Simulation summary

| Crystal | Symmetry | Theory | Result |
|---|---|---|---|
| triclinic W7SbO24 | P-1 | r²SCAN+U | crystal density 6.91 g/cm^3; decomposition energy ΔEd (compound minus competing phases) 41 meV/atom; total DOS at the Fermi energy 0.29 per eV per atom |
| orthorhombic CdB4O7 | Pmn2_1 | DFT (r2SCAN) | crystal density 4.59 g/cm^3; decomposition energy ΔEd (compound minus competing phases) 41 meV/atom; energy of cohesion 6.18 eV per atom |
| MgZrF6 | R-3 | DFT (r2SCAN) | crystal density 3.12 g/cm^3; decomposition energy ΔEd (compound minus competing phases) -3 meV/atom; energy of cohesion 5.55 eV per atom |
| tetragonal VPt8 | I4/mmm | DFT (r2SCAN) | crystal density 19.87 g/cm^3; decomposition energy ΔEd (compound minus competing phases) -31 meV/atom; energy of cohesion 5.86 eV per atom; total DOS at the Fermi energy 1.00 per eV per atom |
| cubic PtInSb | F-43m | DFT (r2SCAN) | crystal density 10.55 g/cm^3; energy of cohesion 4.00 eV per atom; total DOS at the Fermi energy 0.297 per eV per atom |
| triclinic SrLa3Cr2Ru2O12 | P1 | DFT (r2SCAN) | crystal density 6.90 g/cm^3; decomposition energy ΔEd (compound minus competing phases) 25 meV/atom; energy of cohesion 6.05 eV per atom; total DOS at the Fermi energy 0.32 per eV per atom |
| LiV4Zn3 | C2/m | DFT (r2SCAN) | crystal density 6.28 g/cm^3; decomposition energy ΔEd (compound minus competing phases) 67 meV/atom; energy of cohesion 3.12 eV per atom; total DOS at the Fermi energy 0.58 per eV per atom |
| Ta3B2C2 | R-3m | DFT (r2SCAN) | crystal density 13.63 g/cm^3; energy of cohesion 8.04 eV per atom; total DOS at the Fermi energy 0.335 per eV per atom |